DFT results

TiSn6F16 (C2/c) / r2SCAN+rVV10 / shear modulus of elasticity 13.3 GPa / Young modulus 33.7 GPa / Poisson ratio 0.27 / D_calc 4.81 g/cm3 / bulk modulus of elasticity 23.0 GPa / universal anisotropy 1.6